DFT results

1. F in a subsurface interstitial site below the mixed Si–Ti terminated (131) face of C54-phase TiSi2, lattice labelled with a < b < c, θ = 1.4 F atoms nm⁻², preferred site no more than 2.15 Å deep: BEEF-vdW on rescaled rev-vdW-DF2 geometries (remark: the same calculation in rev-vdW-DF2 missed its lab check on pure metals; a host atom moved far off its site; metastable, as a structure with a displaced host atom lies lower) E_abs of F (gas ref. HF − 0.5 H2, exothermic negative) 1.19 eV, relative energy (on-surface fluorine taken as zero) 3.21 eV
2. interstitial phosphorus just below the aluminum-terminated (110) surface of Al3Ti, most stable subsurface site at depths of 2.15 to 5 Å, 1.4 P per nm²: RPBE on rescaled rev-vdW-DF2 geometries (remark: the same calculation in rev-vdW-DF2 missed its lab check on pure metals; metastable, as a structure with a displaced host atom lies over 1 eV lower) phosphorus absorption energy (gas reference: PH3 minus 3/2 H2, negative for exothermic uptake) 1.47 eV, relative energy (on-surface phosphorus taken as zero) 2.16 eV
3. interstitial carbon just below the aluminum-terminated (110) surface of Al3Ta, 1.4 × 10¹⁴ C atoms/cm², most stable position down to a depth of 2.15 Å: rev-vdW-DF2 (remark: this method missed its lab check on pure metals) energy of absorption of carbon with respect to gaseous CH4 minus 2 H2 (negative when exothermic) 1.91 eV, relative energy (on-surface carbon taken as zero) -0.74 eV
4. interstitial boron just below the silicon-terminated (021) surface of ZrSi2, cell axes with c < a < b, B density 1.6 nm⁻², best site from 0 to 2.58 Å into the slab: rev-vdW-DF2 (remark: this method missed its lab check on pure metals; metastable, as a structure with a displaced host atom lies lower) boron absorption energy (gas reference: BH3 minus 3/2 H2, negative for exothermic uptake) 0.13 eV, relative energy (on-surface boron taken as zero) 0.90 eV
5. interstitial phosphorus impurity just beneath the (110) face of molybdenum, most stable subsurface site at depths of 2.15 to 4.3 Å, 1.8 P per nm²: BEEF-vdW on rescaled rev-vdW-DF2 geometries (remark: the same calculation in rev-vdW-DF2 missed its lab check on pure metals; in this small cell a structure with slid planes lies lower) phosphorus absorption energy (gas reference: PH3 minus 3/2 H2, negative for exothermic uptake) 3.84 eV, relative energy (on-surface phosphorus taken as zero) 6.18 eV
6. interstitial chlorine just below the aluminum-terminated (100) surface of NiAl, most stable subsurface site at depths of 2.15 to 4.3 Å, 1.5 Cl per nm²: BEEF-vdW on rescaled rev-vdW-DF2 geometries (remark: the same calculation in rev-vdW-DF2 missed its lab check on pure metals; the clean slab may be magnetic; a host atom moved far off its site; metastable, as a structure with a displaced host atom lies over 1 eV lower) E_abs of Cl (gas ref. HCl − 0.5 H2, exothermic negative) 5.50 eV
7. interstitial hydrogen impurity just beneath the (111) face of rhodium, most stable subsurface site at depths of 2.15 to 4.3 Å, 1.8 H per nm²: rev-vdW-DF2 hydrogen absorption energy E_abs referenced to gas-phase 1/2 H2 (negative values are exothermic) 0.35 eV
8. subsurface interstitial S under the Al/Rh-terminated RhAl(110) surface, 1.3 S atoms/nm², most stable site 2.15 to 4.3 Å deep: r2SCAN+rVV10 on rescaled rev-vdW-DF2 geometries (remark: the same calculation in rev-vdW-DF2 missed its lab check on pure metals; metastable, as a structure with a displaced host atom lies lower) E_abs (S reference: H2S(g) − H2(g), exothermic if < 0) 5.24 eV, relative energy (on-surface sulfur taken as zero) 6.80 eV
9. subsurface interstitial S under the Si-terminated hexagonal MoSi2(10-11) surface, 1.4 S atoms/nm², most stable site up to 2.15 Å deep: rev-vdW-DF2 (remark: this method missed its lab check on pure metals; a host atom moved far off its site; metastable, as a structure with a displaced host atom lies over 1 eV lower) E_abs (S reference: H2S(g) − H2(g), exothermic if < 0) 3.52 eV, relative energy (on-surface sulfur taken as zero) 5.13 eV
10. B absorbed interstitially below the stepped Ru(10-15) surface, most stable subsurface site at depths of 2.15 to 4.3 Å, 1.0 B per nm²: BEEF-vdW on rescaled rev-vdW-DF2 geometries (remark: the same calculation in rev-vdW-DF2 missed its lab check on pure metals) boron absorption energy (gas reference: BH3 minus 3/2 H2, negative for exothermic uptake) -0.06 eV, relative energy (on-surface boron taken as zero) 1.53 eV
11. C absorbed interstitially beneath the N-terminated (10-11) surface of ε-phase TaN, most stable subsurface site at depths of 2.15 to 4.3 Å, 1.2 C per nm²: rev-vdW-DF2 (remark: this method missed its lab check on pure metals; metastable, as a structure with a displaced host atom lies lower) energy of absorption of carbon with respect to gaseous CH4 minus 2 H2 (negative when exothermic) 5.23 eV, relative energy (on-surface carbon taken as zero) 3.45 eV
12. subsurface interstitial H under the Si/Ti-terminated Ti5Si3(0001) surface, 2.1 H atoms/nm², most stable site up to 2.15 Å deep: BEEF-vdW on rescaled rev-vdW-DF2 geometries (remark: the same calculation in rev-vdW-DF2 missed its lab check on pure metals) hydrogen absorption energy E_abs referenced to gas-phase 1/2 H2 (negative values are exothermic) -0.37 eV, relative energy (on-surface hydrogen taken as zero) 0.83 eV